[r²SCAN+rVV10] hexagonal Ga4TeSe3 (P63mc, No. 186): theoretical density = 5.15 g cm⁻³, E_compound − E_competing phases = 25 meV per atom, atomisation energy per atom = 3.43 eV/atom
[r²SCAN+rVV10] VOCl (Pmmn): theoretical density = 3.49 g cm⁻³, E_compound − E_competing phases = -3 meV per atom, atomisation energy per atom = 5.30 eV/atom; vs expt.: density = 3.44 g/cm³ (FeOCl type, 298 K, pycnometer)
[r²SCAN] Ca4Au5Ge3 (Cm): theoretical density = 8.83 g cm⁻³, E_compound − E_competing phases = 2 meV per atom, atomisation energy per atom = 3.87 eV/atom, D(EF) = 0.35 per eV per atom
[r²SCAN+rVV10] monoclinic CdZn2Se3 (Cc, No. 9): theoretical density = 5.47 g cm⁻³, E_compound − E_competing phases = 6 meV per atom, atomisation energy per atom = 2.91 eV/atom
[r²SCAN] tetragonal CePd2As2 (I4/mmm, No. 139): theoretical density = 8.67 g cm⁻³, E_compound − E_competing phases = 25 meV per atom, atomisation energy per atom = 4.52 eV/atom, D(EF) = 0.37 per eV per atom
[r²SCAN] orthorhombic CaLu2S4 (Pnma, No. 62): theoretical density = 5.42 g cm⁻³, E_compound − E_competing phases = -12 meV per atom, atomisation energy per atom = 5.58 eV/atom; vs expt.: density = 5.43 g/cm³ (Yb3S4 type, X-ray density, X-ray diffraction)
[r²SCAN] tetragonal Co8Ni8Si32B (P4/mmm, No. 123), NM calculation: theoretical density = 5.02 g cm⁻³, atomisation energy per atom = 5.03 eV/atom, D(EF) = 0.161 per eV per atom
[r²SCAN] triclinic RhNb8Mo3O32 (P1, No. 1): theoretical density = 4.42 g cm⁻³, E_compound − E_competing phases = 68 meV per atom, atomisation energy per atom = 6.15 eV/atom
[GGA-PBEsol] orthorhombic TiSnSb (Fddd, No. 70): theoretical density = 7.55 g cm⁻³, E_compound − E_competing phases = -13 meV per atom, D(EF) = 0.56 per eV per atom
[r²SCAN+rVV10] cubic KAlO2 (potassium metaaluminate) (Fd-3m, No. 227): theoretical density = 2.58 g cm⁻³, E_compound − E_competing phases = 90 meV per atom, atomisation energy per atom = 5.35 eV/atom
[r²SCAN] tetragonal Zr2Zn (I4/mmm, No. 139): theoretical density = 6.72 g cm⁻³, E_compound − E_competing phases = 18 meV per atom, atomisation energy per atom = 4.48 eV/atom, D(EF) = 0.94 per eV per atom
[r²SCAN] La15LuSi24O72 (P1): theoretical density = 4.21 g cm⁻³, E_compound − E_competing phases = 44 meV per atom, atomisation energy per atom = 6.74 eV/atom
[r²SCAN+rVV10] rhombohedral ScIn3Te6 (R3, No. 146): theoretical density = 6.04 g cm⁻³, E_compound − E_competing phases = 87 meV per atom, atomisation energy per atom = 3.31 eV/atom
[r²SCAN+rVV10] rhombohedral Mg2TeI2 (R-3m, No. 166): theoretical density = 4.61 g cm⁻³, E_compound − E_competing phases = 19 meV per atom, atomisation energy per atom = 2.92 eV/atom
[r²SCAN+rVV10] hexagonal TlSc4Se3 (P63/mmc, No. 194): theoretical density = 6.06 g cm⁻³, E_compound − E_competing phases = 26 meV per atom, atomisation energy per atom = 4.88 eV/atom, D(EF) = 0.60 per eV per atom
[r²SCAN] tetragonal Ti2PdCu2 (P4/nmm, No. 129): theoretical density = 7.71 g cm⁻³, E_compound − E_competing phases = 14 meV per atom, atomisation energy per atom = 4.57 eV/atom, D(EF) = 0.41 per eV per atom
[r²SCAN+U] orthorhombic Ba2CuO3 (Immm, No. 71): theoretical density = 6.27 g cm⁻³, E_compound − E_competing phases = -24 meV per atom
[r²SCAN] orthorhombic TiOsSi (Ima2, No. 46): theoretical density = 10.36 g cm⁻³, E_compound − E_competing phases = -93 meV per atom, atomisation energy per atom = 6.63 eV/atom, D(EF) = 0.28 per eV per atom
[r²SCAN+rVV10] cubic RuIn15As16 (I-43m, No. 217): theoretical density = 5.66 g cm⁻³, E_compound − E_competing phases = 76 meV per atom, atomisation energy per atom = 3.27 eV/atom, D(EF) = 0.19 per eV per atom
[r²SCAN+rVV10] AcSb (Fm-3m): theoretical density = 7.46 g cm⁻³, E_compound − E_competing phases = -331 meV per atom, atomisation energy per atom = 4.82 eV/atom
[r²SCAN+rVV10] cubic LiAl5O8 (F-43m, No. 216): theoretical density = 3.62 g cm⁻³, E_compound − E_competing phases = 41 meV per atom, atomisation energy per atom = 6.33 eV/atom; vs expt.: LiAl5O8 (cubic): density = 3.6 g/cm³
[r²SCAN] monoclinic La18Mn8AlSb36 (C2, No. 5): theoretical density = 6.53 g cm⁻³, E_compound − E_competing phases = 30 meV per atom, atomisation energy per atom = 3.97 eV/atom, D(EF) = 0.27 per eV per atom
[r²SCAN+rVV10] orthorhombic BaGa2Se4 (Fddd, No. 70): theoretical density = 4.91 g cm⁻³, E_compound − E_competing phases = -26 meV per atom, atomisation energy per atom = 4.00 eV/atom; vs expt.: BaGa2Se4 (SrAl2Se4 type, Cccm): density = 4.78 g/cm³ (directly measured density)
[r²SCAN+rVV10] monoclinic RbHf2Br9 (P2/c, No. 13): theoretical density = 4.97 g cm⁻³, E_compound − E_competing phases = 3 meV per atom, atomisation energy per atom = 3.97 eV/atom